Computed values

Compound & Case & Functional & Remark & O 1s BE shift (initial state only) vs. mean O BE of the defect-free film [eV] & O 1s binding energy shift in the initial-state approximation, relative to the same atom without the defect [eV] \\
\hline
amorphous InGaZnO4 & O atom (bonded to 2 Ga and 1 Zn; 3.03 Å from the defect) at an O vacancy holding one H (charge +1; as H on metal; the missing O was bonded to 1 Ga and 3 Zn; nearest metals Zn at 1.8 Å, Zn at 1.9 Å, Zn at 2.6 Å, Ga at 3.0 Å and In at 3.4 Å) & r2SCAN & not checked against measurements; a learned potential made the glass; without the cell's charged background, about 0.2 eV higher per unit of positive charge; with the core hole its sign may differ & -0.54 & 0.00 \\